We ran DFT-r2SCAN on the Be interstitial adjacent to a Fe atom occupying a Ga lattice site in GaN (charge +2, Cs symmetry, local vibrational mode: the 5th highest of 5, in a phonon gap) (remark: its lab check passed, but had no case like this) and found that its harmonic vibrational wavenumber is 454 cm⁻¹. We ran DFT-PBEsol on the band of the bend of OH bonded to Si (mixed with the Si-O stretch of OH bonded to Si; motion of the slab's own bonds; one mode per cell) at the reacting site after the step O-H* + O-Ru(EtCp)* → (O)2Ru* + EtCpH (earlier: Ru(EtCp)(dmpd) binds at O-H and loses dmpd as Hdmpd; dmpd = 2,4-dimethylpentadienyl) on amorphous SiO2 with a surface OH density of 4.1 nm⁻² (cell area 1.5 nm²) (remark: such values missed their lab check in r2SCAN+rVV10; one small patch, and a learned potential made the glass; the product may have lower forms) and found that its ω_harm is 810 cm⁻¹. We ran DFT-r2SCAN on a substitutional Os dopant in Hf in P6_3/mmc (remark: not checked against measurements) and found that its dissolution energy of Os, referenced to bulk Os is 0.25 eV. When aqueous [Sn(C6H4O2)2]²⁻ (seesaw, singlet, ligand bound by 4 phenolic O; ligand, in any protonation state: catecholate) is calculated with ωB97M-V/SMD//B3LYP-D4 with 12 explicit outer waters, the total outer-water charge (IAO) is -0.58 e. We ran rev-vdW-DF2 on atomic B on the Si-terminated C49-TiSi2(021) surface (axes a < c < b, 1.2 B atoms/nm², most stable site) (remark: the real surface would probably be partly covered by its own adatoms) and found that its height of B relative to the top atomic plane of the clean surface is 0.24 angstrom, its closest boron–silicon contact distance is 1.88 angstrom, its closest boron–titanium contact distance is 2.33 angstrom and its net Bader charge of B is -1.66 e. When MoBr4(ads) → MoBr3(ads) + Br(ads) on tetragonal MoSi2(112) (Si termination, Si precoverage 16.9 nm⁻²) (surface cell area 1.24 nm²) is calculated with RPBE//rev-vdW-DF2 (remark: the layer has a lower arrangement that the search missed; the saddle has no imaginary mode on a rigid slab; the surface itself rearranges; counts from the reactant's rearranged layer; the clean surface's value is doubtful), the ΔEa,app (covered − clean), with gas-phase reference states is 0.31 eV. When the reaction Si-O + CH3OH → Si-OCH3 + H-O of one molecule with one Si-O bond in silicon oxycarbide (amorphous, 9 at% C, 0 at% H, model formula Si42C10O64) (in the final state after cleaving one typical 1.67 Å bond of a 131° Si–O–Si bridge, attacked Si center with 3 O and 1 C ligands, leaving O linked to 2 Si) is calculated with r2SCAN+rVV10 (remark: the glass is a bond-switching model), the r(Si_attacked–O_leaving) is 3.85 angstrom, the r(Si_attacked–O_molecule) is 1.63 angstrom, the r(O_mol···H_transferred) is 1.70 angstrom and the separation between the departing oxygen and the hydrogen being transferred is 0.97 angstrom. When Pt migration by the vacancy mechanism in Ag in Fm-3m (path: the lowest for long-range travel, on Ag's site, paired with a vacancy of Ag) is calculated with DFT-PBEsol, the migration energy is 1.33 eV.